Simulation summary

Pt4Zn3Ga in I4/mmm | HISS | calculated band-gap energy 0.00 eV
IrCo₂Al₄ in R3̄m | rev-vdW-DF2 | calculated band-gap energy 0.00 eV
ordered Mg₀.₅Zn₀.₅S(010) in Pmc2₁, 6.8 Å thin film | sX-LDA | calculated band-gap energy 3.60 eV
Zr₂RuPd(110) in P4/mmm, 6.8 Å thin film | DFT (PBEsol) | calculated band-gap energy 0.00 eV
CdInAsS(112̄0) in R3m, 6.3 Å thin film | hybrid DFT (HSE06) | calculated band-gap energy 1.92 eV
ScAu8Ga2 in P-1, (100) surface, 9.9 Å film | v2-sregTM | calculated band-gap energy 0.00 eV
NiRhF₆ in R3̄ | hybrid DFT (HSE06) | calculated band-gap energy 2.02 eV
NiCuSn₂ in P3̄m1 | r2SCAN+rVV10 | calculated band-gap energy 0.00 eV
CaBiO₂I in I4mm | DFT (LDA) | calculated band-gap energy 1.90 eV
MgTiN₂(112̄0) in R3̄m, 7.5 Å thin film | DFT (LDA) | calculated band-gap energy 0.47 eV
BaMg₃(110) in Fm3̄m, 11.0 Å thin film | N12-SX | calculated band-gap energy 0.00 eV
YPd₂Cu in Fmmm | BEEF-vdW | calculated band-gap energy 0.00 eV
Y₅ScN₆(010) in C2/m, 15.3 Å thin film | HISS | calculated band-gap energy 1.49 eV
Cu4Al3 in R3m | hybrid DFT (HSE06) | calculated band-gap energy 0.00 eV [expt.: Cu4Al3 (monoclinic): band gap = 0 eV (metallic, no gap)]
SrFeO6I in P312 | hybrid DFT (HSE06) (remark: not the ground state) | calculated band-gap energy 3.12 eV
TaMn₂Si(110) in Fm3̄m, 4.1 Å thin film | hybrid DFT (HSE06) | calculated band-gap energy 0.00 eV
MgYAu2 in P4/mmm | MS0 | calculated band-gap energy 0.00 eV
MgScPtAu(110) in F4̄3m, 4.6 Å thin film | hybrid DFT (HSE06) | calculated band-gap energy 0.00 eV
BaIrS₂ in Cmcm | LAK | calculated band-gap energy 0.00 eV
SrAg4Ge2 in Cmmm, (100) surface, 11.0 Å film | HISS | calculated band-gap energy 0.00 eV
Hg2Zn3S5 in Imm2, (010) surface, 9.9 Å film | DFT (r2SCAN) | calculated band-gap energy 1.69 eV
IrSbP in P2₁/c | AK13 | calculated band-gap energy 1.01 eV
V₄W₃(001) in I4/mmm, 10.6 Å thin film | hybrid DFT (HSE06) | calculated band-gap energy 0.00 eV
CoPtNiAl(112̄0) in R3m, 4.0 Å thin film | hybrid DFT (HSE06) | calculated band-gap energy 0.00 eV